DFT results

## Mo GB diffusion in bcc W (along the Σ3(112)[1$\bar{1}$0] STGB)
DFT (PBEsol) results
remark: the same calculation in r2SCAN missed its lab check
Mo–V pair migration energy along [1$\bar{1}$0] (W sites): 1.63 eV
Mo–V pair migration energy along [11$\bar{1}$] (W sites): 1.38 eV